First-principles data

CuIrSiS4 [Imma, No. 74] | r2SCAN meta-GGA | calculated density: 5.881 g/cm3 | average nearest-neighbor distance: 2.294 Å | unit-cell edge length a: 6.838 Å | unit-cell parameter b: 7.052 Å | c: 9.651 Å | average distance from the Si site to its 6 nearest neighbors: 2.332 Å
CsRb2MgCl5 [Immm, No. 71] | r2SCAN meta-GGA | calculated density: 2.929 g/cm3 | average nearest-neighbor distance: 2.804 Å | unit-cell edge length a: 4.985 Å | unit-cell parameter b: 7.562 Å | c: 15.20 Å | mean first-shell distance at the Cl site: 2.525 Å
HfTeF2 [R3m] | HSE06 hybrid DFT | calculated density: 8.771 g/cm3 | average nearest-neighbor distance: 2.386 Å | unit-cell edge length a: 3.836 Å | c: 15.34 Å | average distance from the F site to its 6 nearest neighbors: 2.290 Å
RhCd [P2_13, No. 198] | r2SCAN meta-GGA | calculated density: 10.62 g/cm3 | average nearest-neighbor distance: 2.714 Å | unit-cell edge length a: 5.125 Å | average distance from the Cd site to its 13 nearest neighbors: 2.940 Å